According to HSE06, as a correction to r²SCAN+rVV10, the (010) surface of orthorhombic Sc2CrMo2O12 [Fmm2] has a HSE06 ionisation potential (IP) of 9.76 eV and an EA (HSE06, most stable surface) of 6.99 eV.
At the DFT-HSE06 level, orthorhombic Li2SiTeS2 [Cmc21] shows a calculated smallest direct gap of 3.30 eV and a calculated band-gap energy (incl. SOC) of 3.23 eV.
According to DFT-r2SCAN, TlIn2Ga2O6(AsO4) [R-3] has a shear modulus of elasticity of 59 GPa and a Young's modulus of elasticity of 156 GPa.
According to DFT-r2SCAN, the (100) surface of monoclinic Ba2SrAs2 [P21/c] has an E_surf of 0.4 J/m².